Simulation summary

DFT-r2SCAN run on hafnium zinc antimonide (Hf₂ZnSb₃) (space group P4̄m2, tetragonal) finished: bulk modulus B_0 = 98 GPa
DFT-r2SCAN run on B2 LuMg (space group Pm-3m) finished: bulk modulus B_0 = 48 GPa
DFT-r2SCAN run on intermetallic NbIr₅Al₄ (space group P4/mmm, tetragonal) finished: bulk modulus B_0 = 259 GPa
r2SCAN+rVV10 run on C24H18BrCo2KO8 (space group P-1) finished: bulk modulus B_0 = 18 GPa
r2SCAN+rVV10 run on AlPSe4 (space group C2/c) finished: bulk modulus B_0 = 14 GPa
DFT-r2SCAN run on intermetallic NbGa₃ (space group I4/mmm, tetragonal) finished: bulk modulus B_0 = 137 GPa
r2SCAN+rVV10 run on Ba2PdP2 (space group C2/m) finished: bulk modulus B_0 = 58 GPa
DFT-r2SCAN run on scandium magnesium tin carbide (Sc₂MgSnC) (space group P4/mmm, tetragonal) finished: bulk modulus B_0 = 98 GPa
r2SCAN+rVV10 run on (C₁₀H₆)(C₈H₄N₂) (space group P1̄, triclinic) finished: bulk modulus B_0 = 13 GPa
DFT-r2SCAN run on Zr2MoGa (space group P4/mmm) finished: bulk modulus B_0 = 133 GPa
DFT-r2SCAN run on Ca2In3Ge2 (space group Cmmm) finished: bulk modulus B_0 = 44 GPa
r2SCAN+rVV10 run on magnesium mercury telluride (MgHgTe₂) (space group P4̄m2, tetragonal) finished: bulk modulus B_0 = 40 GPa
DFT-r2SCAN run on intermetallic Ca₃Pt₄Ga₂ (space group C2/m, monoclinic) finished: bulk modulus B_0 = 88 GPa
DFT-r2SCAN run on molybdenum germanide (MoGe₂) (space group P6₂22, hexagonal) finished: bulk modulus B_0 = 177 GPa
DFT-r2SCAN run on intermetallic La₂Rh₄Ga₃Sn (space group P4̄m2, tetragonal) finished: bulk modulus B_0 = 124 GPa
DFT-r2SCAN run on sodium chromium selenide (NaCrSe₂) (space group R3̄m, rhombohedral) finished: bulk modulus B_0 = 53 GPa